Crystal	Symmetry	System	Functional	Remark	Highest zone-center phonon frequency [cm-1]
cubic SnCoMn2	F-43m	-	DFT-HSE06	without LO-TO splitting	241
rhombohedral SnLa2CaO6	R3	-	MACE-MPA-0 (machine-learned potential)	without LO-TO splitting	566
tetragonal Ca4AsSeSCl	I-4m2	-	r2SCAN+D3(BJ)-ATM	without LO-TO splitting	233
MoRu3Co2	P-6m2	-	DFT-HSE06	doubtful; without LO-TO splitting	288
tetragonal BiCuSr	I41md	-	DFT-PBEsol	without LO-TO splitting	172
orthorhombic Nb5Ge	Cmmm	-	PET-OMat-S (machine-learned potential)	without LO-TO splitting	240
cubic Zr3MgC	Pm-3m	-	DFT-r2SCAN	without LO-TO splitting	558
tetragonal Zn2BeMnO4	I-42m	at the lattice parameters of MgBeZn2O4	DFT-r2SCAN	without LO-TO splitting	691